First-principles data

| compound | space group | system | functional | remark | result |
|---|---|---|---|---|---|
| alpha-Ti3C2Si | - | niobium-for-silicon substitution (Nb_Si), sublattice concentration 1/8 | rev-vdW-DF2 | - | D(E) averaged from about 0.4 eV below to about 0.4 eV above EF 0.364 states/eV per atom |
| Sc2CS | No. 166 | - | BEEF-vdW | - | D(E) averaged from about 0.4 eV below to about 0.4 eV above EF 0.080 states/eV per atom |
| Ba2GaTe4 | P21/m | neutral Te vacancy (site 3 of 3), 28-atom cell | HSE06 hybrid DFT | doubtful | D(E) averaged from about 0.4 eV below to about 0.4 eV above EF 0.002 states/eV per atom |
| Zr2NiAsP | No. 194 | neutral nickel-on-zirconium antisite (Ni_Zr), calculated in a cell of 30 atoms | r2SCAN meta-GGA | - | D(E) averaged from about 0.4 eV below to about 0.4 eV above EF 0.368 states/eV per atom |
| URhAl | No. 189 | silver-for-rhodium substitution (Ag_Rh) (next to 6 Al and 3 U), sublattice concentration 1/9 | HISS | - | D(E) averaged from about 0.4 eV below to about 0.4 eV above EF 0.424 states/eV per atom; electron spin polarization in an energy window around EF 1.12 %; cell spin magnetic moment 20.02 μ_B; maximum local spin moment 1.987 μ_B |
| VPt14Ni | No. 123 | neutral platinum vacancy (Vac_Pt) (site 4 of 5), calculated in a cell of 32 atoms | r2SCAN meta-GGA | doubtful | D(E) averaged from about 0.4 eV below to about 0.4 eV above EF 1.074 states/eV per atom; cell spin magnetic moment 4.071 μ_B |
| V2Cr2GaSe8 | Imm2 | neutral Cr vacancy, 26-atom cell | DFT (PBEsol) | - | D(E) averaged from about 0.4 eV below to about 0.4 eV above EF 0.428 states/eV per atom; electron spin polarization in an energy window around EF -19.76 %; cell spin magnetic moment 9.575 μ_B; maximum local spin moment 2.450 μ_B |
| LaRuCoB2 | I-4m2 | neutral La interstitial, 25-atom cell | r2SCAN meta-GGA | - | D(E) averaged from about 0.4 eV below to about 0.4 eV above EF 0.431 states/eV per atom |